Computed values

When Cu2In2S3Se (space group C2) is calculated with r²SCAN, the mean Bader basin volume (Cu) is 14.5 Å³, the mean Bader basin volume (In) is 19.4 Å³, the mean Bader basin volume (Se) is 29.9 Å³ and the mean Bader basin volume (S) is 26.1 Å³.
We ran r²SCAN on AgAu2Zn6 (space group C2/m) and found that its mean Bader basin volume (Ag) is 19.5 Å³, its mean Bader basin volume (Au) is 21.9 Å³ and its mean Bader basin volume (Zn) is 14.2 Å³.
When In5Pt2Ti4 (space group P2/m) is calculated with r²SCAN, the mean Bader basin volume (Ti) is 11.8 Å³, the mean Bader basin volume (Pt) is 22.3 Å³ and the mean Bader basin volume (In) is 23.7 Å³.
We ran r²SCAN on Ag6GeMnS8 (space group F-43m) and found that its mean Bader basin volume (Ag) is 21.4 Å³, its mean Bader basin volume (Mn) is 11.2 Å³, its mean Bader basin volume (Ge) is 13.0 Å³ and its mean Bader basin volume (S) is 25.0 Å³.
We ran r²SCAN on CV2Zn (space group P63/mmc) and found that its mean Bader basin volume (V) is 9.8 Å³, its mean Bader basin volume (Zn) is 17.1 Å³ and its mean Bader basin volume (C) is 10.5 Å³.
We ran r2SCAN+U on Ni3FeSn2(PO4)6 (space group R3) and found that its mean Bader basin volume (Ni) is 8.6 Å³, its mean Bader basin volume (Fe) is 7.7 Å³, its mean Bader basin volume (Sn) is 10.9 Å³, its mean Bader basin volume (P) is 2.9 Å³ and its mean Bader basin volume (O) is 14.9 Å³.
When K2WCl6 (space group C2/m) is calculated with r2SCAN+U+rVV10, the mean Bader basin volume (K) is 21.4 Å³, the mean Bader basin volume (W) is 12.8 Å³ and the mean Bader basin volume (Cl) is 29.9 Å³.
We ran r²SCAN on IrLaP2Pt (space group P4/nmm) and found that its mean Bader basin volume (La) is 19.3 Å³, its mean Bader basin volume (Ir) is 18.7 Å³, its mean Bader basin volume (Pt) is 19.4 Å³ and its mean Bader basin volume (P) is 15.1 Å³.